DFT results

crystal & symmetry & system & functional & remark & result \\
\hline
monoclinic zirconia & - & hydrogen interstitial, charge 0, spin 1/2, about C1 symmetry, nucleus: Zr with 7 O at 2.13 to 2.26 Å and 1 H at 2.36 Å, with the most spin & r²SCAN on HSE06 geometries & not checked against measurements; this charge is never the stable one & quadrupolar coupling constant of ⁹¹Zr -12.5 MHz \\
HfZrO4 & Pc & La on Hf's site, polar orthorhombic phase, Hf and Zr in alternate (001) planes, charge +2, spin 3/2, about C1 symmetry, nucleus: Zr with 7 O at 2.03 to 2.28 Å, 7.65 Å from the atom with the most spin & r²SCAN on HSE06 geometries & a lower, rearranged state exists; the defect's images may have set the spin's place & quadrupolar coupling constant of ⁹¹Zr 22.6 MHz; spin density integrated over the atom's Voronoi cell 0.007 electrons \\